First-principles data

CdSbS2Br (C2/m), conduction electrons
functional: r2SCAN with spin–orbit coupling
Seebeck coefficient (1e+18 cm⁻³ doping, 600 K): -614 uV/K
Seebeck coefficient (1e+19 cm⁻³ doping, 600 K): -416 uV/K
Seebeck coefficient (1e+20 cm⁻³ doping, 600 K): -222 uV/K
Seebeck coefficient (1e+21 cm⁻³ doping, 600 K): -33 uV/K